DFT results

In5GaN6 (P31m), Sn substituting for In (site 2 of 2), 1 in 15 by WC → computed gap between filled and empty levels 0.000 eV
MoSi2C3 (Imm2), (010) surface, 4.8 Å film by PET-OMat-S (machine-learned potential) → surface energy 1.66 J/m2